Cr3B2Ge [P63/mmc, no. 194] | PBE | maximum local spin moment: 0.590 μ_B
Hf3NbS8 [Pm-3m, no. 221], at 4.5 GPa | TPSS (remark: doubtful: the average over energy may be far from the value at the Fermi level itself, and can even change the other way) | D(E) averaged from about 0.4 eV below to about 0.4 eV above EF: 0.470 states/eV per atom
ZrNbN2 [P4/mmm], -1.2% biaxial strain in the (110) plane | PBE | mean atomic volume: 11.2 Å³/atom
Nb2CuAl [Pmmm, no. 47] | r2SCAN | minimum optical phonon frequency ω_min at the Γ point (imaginary modes negative): 114.5 cm-1